| Crystal | Symmetry | System | Theory | Result |
|---|---|---|---|---|
| orthorhombic CsPbBr3 | Pnma | +1.6% uniaxial strain along [010] | LDA | calculated direct band gap 2.750 eV |
| GaAl5P6 | P-4m2 | at 1 GPa | r²SCAN-L | atomic volume 20 Å³ per atom |
| LaLu5WO12 | P1 | - | PBEsol | lowest optical-branch frequency at the BZ center (negative for an imaginary mode) 71.44 cm-1; mean electronic dielectric constant ε$_∞$ 4.810; isotropically averaged refractive index n(λ → ∞) 2.193 |
| ScInAlN$_3$ | No. 164 | - | DD-r²SCANH | calculated direct band gap 2.794 eV |